Simulation summary

* hcp Ni, no spin: PBEsol energy with respect to the ferromagnetically initialized state 49.40 meV per Ni atom